Within r2SCAN, a pair made of N replacing O and Ca replacing Zr (N_O–Ca_Zr) in monoclinic zirconium dioxide (+3 charge state, on the oxygen site with 3 zirconium neighbors between 2.05 and 2.16 Å) is found to have a Bader charge of O (one atom 3.5 Å from the defect's centre) of -1.31 e, a Bader charge of O (one atom 3.8 Å from the defect's centre) of -1.34 e, a Bader charge of O (one atom 4.1 Å from the defect's centre) of -1.31 e, a Bader charge of O (mean over 2 atoms 4.4 Å from the defect's centre) of -1.35 e, a Bader charge of O (one atom 4.6 Å from the defect's centre) of -1.33 e and a Bader charge of O (one atom 5.5 Å from the defect's centre) of -1.33 e.
Within r²SCAN on r²SCAN+rVV10 geometries, a surface O atom (bonded to H and 3 La; 0.5 Å above the adsorbate-free surface's top heavy atom) beside reacted H2S (split into SH (on La) and H (on O)) on bare hexagonal La2O3(0001) surface (surface coverage 0.83 nm⁻²) (remark: other products may be lower; a little less sure, as it converged slowly) is found to have a Bader charge of O (with the core hole, counting its charge) of -0.85 e.
Within r²SCAN on r²SCAN+rVV10 geometries, a surface O atom (bonded to 2 Si, and to Hf of the adsorbate; 2.2 Å below the adsorbate-free surface's top heavy atom) beside intact adsorbed HfCl4 on α-cristobalite SiO2(101) with 4.9 OCH3 per nm² (coverage 0.61 per nm²) is found to have a Bader charge of O (ground state) of -1.61 e and a Bader charge of O (with the core hole, counting its charge) of -0.92 e.
A pair made of W replacing Hf and Si replacing Hf (W_Hf–Si_Hf) in baddeleyite-type hafnia (charge +2, atom: O with 1 W at 1.87 Å and 2 Hf at 2.30 to 2.35 Å, 1.9 Å from the defect) was studied in r2SCAN, where its Bader charge of O (ground state) equals -1.15 e and its change in the Bader charge of O (from the perfect crystal) equals 0.20 e.